{"formula": "amorphous SiO2 with 4.1 OH per nm²", "case": "reaction O-[C3H9Si]* + Mn(iPr-amd)2 → O-Mn(iPr-amd)* + [C3H9Si]iPr-amd (Mn(iPr-amd)2 = bis(N,N'-diisopropylacetamidinato)manganese) at a full inhibitor layer of (dimethylamino)trimethylsilane (bound by SiMe3(NMe2) + H* → SiC3H9* + C2H7N; 2.8 per nm²), 1.45 nm² cell", "xc": "optB88-vdW//r2SCAN+rVV10", "remark": "not checked against measurements; a higher saddle may lie on the way; an unconfirmed saddle; one patch of a glass that a learned potential made; the slab has a lower form", "ΔETS (vs. separated reactants) [eV]": 2.21, "activation barrier from the adsorbed state [eV]": 3.50}